We ran r²SCAN+rVV10 on a Si atom (in ClH2Si; bonded to 2 H and Cl, and to O of the surface) of reacted SiH2Cl2 (split into ClH2Si (on O and Zr) and Cl (on Zr)) on bare monoclinic ZrO2(-111) (coverage 0.75 per nm²) (remark: other products may be lower) and found that its Si-H bond length (min) is 1.47 angstrom, its longest Si-H bond distance is 1.48 angstrom, its Si–Cl bond length is 2.13 angstrom, its silicon–oxygen bond distance to the surface is 1.62 angstrom and its height h above the top non-H atom of the adsorbate-free slab is 1.6 angstrom.
We ran r²SCAN+rVV10 on a Si atom (bonded to 3 H and N; Si-N 1.73 Å; one of 2 alike) of intact adsorbed trisilylamine on p(2×1)-O/Mo(110) (0.5 ML, threefold hollow) (surface concentration Γ = 0.89 nm⁻²) (remark: at best metastable, as a reacted form is lower) and found that its Si-H bond length (min) is 1.47 angstrom, its longest Si-H bond distance is 1.54 angstrom and its height h above the top non-H atom of the adsorbate-free slab is 2.2 angstrom.